Simulation summary

## Hf3ZrC2S2 (P3m1), neutral S-on-C antisite (next to 3 Hf and 3 Zr), 32-atom cell
DFT (PBEsol) results
N(E) within ~0.4 eV of EF: 0.282 states/eV per atom

## Pd4AgHg4 (I4/mmm, no. 139)
r2SCAN meta-GGA results
remark: doubtful: the cell and its end members may not have kept one structure
excess enthalpy over a mechanical mixture of I4/mmm Hg4Ag5 and I4/mmm Hg4Pd5: -18.62 meV atom⁻¹

## YTe2 (P4/nmm, no. 129)
HSE03 results
remark: doubtful
N(E) within ~0.4 eV of EF: 0.123 states/eV per atom

## In6GaAlN6As2 (Cm, no. 8)
MS1 results
remark: doubtful: it includes the strain energy of another functional's geometry
ΔEf: 0.01 eV/atom

## (010) Mg3Se2Te surface (Cc, no. 9), 13.0 Å film
HSE06 hybrid DFT results
average nearest-neighbour interatomic distance: 2.579 Å
slab thickness d between the centres of the outermost atoms: 11.25 Å
shortest interatomic distance d_min: 2.490 Å

## PtFe9Mn2 (P2/m, no. 10)
DFT (PBEsol) results
N(E) within ~0.4 eV of EF: 1.111 states/eV per atom
degree of spin polarisation around EF: 18.40 %
maximum local spin moment: 2.385 μ_B

## Y2Pt3Al (P63/mmc)
PET-OMAD-S (machine-learned potential) results
ΔEf: -1.18 eV/atom

## WC-type TaN, Pd_Ta center, 1 in 18
HSE06 hybrid DFT results
remark: doubtful: the cell isn't fully relaxed
ΔE_sub: 4.53 eV

## Ni5Cr3 (Cmmm, no. 65), Au_Ni center (site 1 of 3), 1 in 20
r2SCAN meta-GGA results
remark: doubtful
N(E) within ~0.4 eV of EF: 1.026 states/eV per atom
degree of spin polarisation around EF: 17.70 %
net spin magnetization integrated over the cell: 18.06 μ_B
maximum local spin moment: 2.829 μ_B

## (11-20) ordered In0.4Al0.6P surface (R3m, no. 160), 6.0 Å film
r2SCAN meta-GGA results
E_vac − E_CBM: 4.81 eV

## Ni2LiIO6 (R3, no. 146), Ni_I (q = 0) center, 40-atom cell
PBEsol+DMFT results
largest lasting magnetic moment of any d shell in the paramagnetic regime: 1.859 μ_B
largest instantaneous d-electron local moment: 1.910 μ_B

## NbAs (I41md, no. 109), Li_As center, 1 in 18
HSE06 hybrid DFT results
calculated electronic gap between occupied and empty levels: 0.000 eV

## Pd7Pt3 (C2/m, no. 12)
PET-OMat-S (machine-learned potential) results
lowest optical phonon frequency at Γ (imaginary shown as negative): 65.04 cm^-1

## palmierite-type Sr3P2O8
LAK results
remark: doubtful: it includes the strain energy of another functional's geometry
ΔEf: -3.23 eV/atom
expt.: formation enthalpy -4129 kJ/mol, or -3.292 eV/atom (298 K)

## GaV3C (Cmcm, no. 63)
r2SCAN meta-GGA results
ΔEf: -0.51 eV/atom

## Fe2RuCa2BaO9 (P3m1, no. 156)
SevenNet-0 (machine-learned potential) results
max. Γ phonon freq. (computed cell): 674.6 cm^-1

## (001) In2Zr surface (I41/amd, no. 141), 6.8 Å film
DFT-LDA results
remark: doubtful: it includes the strain energy of another functional's geometry
specific surface energy: 1.33 J m⁻²

## (10-10) Al3RhSc3Si2 surface (P-62m, no. 189), 22.8 Å film
vdW-DF-cx results
N(E) within ~0.2 eV of EF: 0.378 states/eV per atom

## K3RbCl8F4 (I4/mmm)
HSE12 results
remark: doubtful: it includes the strain energy of another functional's geometry
excess enthalpy over a mechanical mixture of P4/mmm RbCl2F and P4/mmm KCl2F: 1.346 meV atom⁻¹

## CoFe3Ta2, film with its surfaces parallel to the (10-10) planes, about 12 Å thick (on the ordered crystal's own axes)
DFT-LDA results
electron work function: 4.18 eV

## (10-10) Mo6Nb surface (R-3, no. 148), 6.8 Å film
r2SCAN meta-GGA results
electron work function: 4.35 eV

## PdNbTe2 (P21/c, no. 14), 2D form, 1 layer
r2SCAN+D3(BJ) results
cleaving energy: 0.49 J m⁻²

## Al3PtTi2 (P63/mmc, no. 194)
MACE-MPA-0 (machine-learned potential) results
ΔEf: -0.71 eV/atom

## AgCo (P3m1, no. 156), Pb_Ag center (site 1 of 2), 1 in 18
DFT (PBEsol) results
N(E) within ~0.4 eV of EF: 0.807 states/eV per atom
degree of spin polarisation around EF: -57.56 %
maximum local spin moment: 1.877 μ_B

## (110) Heusler Co2TiGe surface, 6.1 Å film
r2SCAN meta-GGA results
remark: doubtful
total magnetic moment per atom: 0.33 Bohr magnetons per atom

## Pt4Co5, film with its surfaces parallel to the (110) planes, about 11 Å thick ({100} on the underlying cubic axes)
HSE06 hybrid DFT results
total magnetic moment per atom: 1.36 Bohr magnetons per atom

## SnSi4C3Ge2 (P3m1, no. 156), N_C center (next to 1 Si), 1 in 9
r2SCAN meta-GGA results
ΔE_sub: -0.22 eV

## ZnRhSc2 (Fm-3m, no. 225)
PBEsol+DMFT results
largest lasting magnetic moment of any d shell in the paramagnetic regime: 0.045 μ_B
largest instantaneous d-electron local moment: 1.177 μ_B
quasiparticle mass enhancement: 1.021

## PbBrI (Pnma), (100) surface, 8.7 Å film
GW (G0W0 from r2SCAN) results
calculated minimum direct energy gap: 4.239 eV

## (110) Ni3Ca2O8 surface (C2/m, no. 12), 10.0 Å film
r2SCAN meta-GGA results
ionization potential (IP): 5.42 eV

## Ti2HfN2 (Immm, no. 71)
HSE12s+SOC results
calculated bandgap energy: 0.00 eV

## (001) Sn2Se3 surface (Pnma, no. 62), 14.3 Å film
r2SCAN meta-GGA results
ionization potential (IP): 5.35 eV